First-principles data

In2Al3As5 (Cm, No. 8)
functional: HSE03
computed largest energy gap near the Fermi level: 1.400 eV
computed energy of the lowest unoccupied state relative to the highest occupied state: 1.400 eV

vacancy-ordered double perovskite Rb2TeBr6, neutral Br self-interstitial (Br_{i}), 36-atom cell
functional: r²SCAN
largest atomic shift in the host crystal: 0.092 Å

InGaPAs (Cm, No. 8), neutral P-on-As antisite (P_{As}) (next to 1 Ga and 3 In), 36-atom cell, from the pure elements
functional: PBE
ΔE_f: -0.1 eV

HfTiGe2 (P2_1/m, No. 11)
functional: PBEsol
V/N: 17 Å³/atom

beta-tin Si (I41/amd), As substituting for Si, 1 in 32
functional: SCC-DFTB (tight binding)
D(E) averaged from about 0.4 eV below to about 0.4 eV above E_F: 0.393 states/eV per atom

In3Ga3As5Sb (P3m1), neutral Sb-on-Ga antisite (site 1 of 3), 48-atom cell, from the pure elements
functional: r²SCAN
remark: doubtful
ΔE_f: 1.9 eV

Sc2InAlO6 (R3, No. 146), neutral In vacancy defect (Vac_{In}), 40-atom cell, from the pure elements
functional: PBEsol
ΔE_f: 7.8 eV

Hf3ZrN4 (Pm-3m), neutral Hf vacancy, 32-atom cell, from the pure elements
functional: r²SCAN
remark: doubtful
ΔE_f: 1.8 eV

LiMg7 (P-6m2, No. 187)
functional: r²SCAN
D(E) averaged from about 0.4 eV below to about 0.4 eV above E_F: 0.338 states/eV per atom

InAl3N2As2 (Pm)
functional: r²SCAN
remark: doubtful: it includes the strain energy of another functional's geometry
E_f: -0.6 eV per atom

YScAl4N6 (Cm, No. 8)
functional: WC
remark: doubtful: it includes the strain energy of another functional's geometry
E_f: -1.6 eV per atom

SnSi3H, 2D sheet, with F for the outermost H
functional: HSE03
ionization potential: 7.0 eV